Formula & Symmetry & Case & Method & Remark & Average volume per atom [Å³/atom] \\
\hline
tetragonal HfFeLaBaO$_6$ & No. 82 & - & MACE-MPA-0 (machine-learned potential) & not the ground state & 13.6 \\
monoclinic Zn$_2$Be$_2$TeS$_3$ & No. 8 & - & PBEsol & - & 18.7 \\
cubic InCaBr$_6$ & No. 225 & - & PET-MAD-S 1.6 (machine-learned potential) & - & 42.5 \\
orthorhombic Al$_3$GaMn & No. 74 & no spin & r2SCAN & - & 15.3 \\
rhombohedral Co$_3$Fe$_3$Mn$_2$ & No. 166 & - & r2SCAN & doubtful & 12.1 \\
monoclinic Bi$_2$Si$_2$O$_7$ & No. 12 & +1% biaxial strain in the (001) plane & MACE-MPA-0 (machine-learned potential) & - & 14.4 \\
AgCuInGaSe4 & I-4 & +2% biaxial strain in the (100) plane & SOGGA & - & 24.2 \\
rhombohedral Zn$_5$Hg$_2$S$_5$Se$_2$ & No. 160 & +0.8% biaxial strain in the (0001) plane & HSE06 & - & 22.7 \\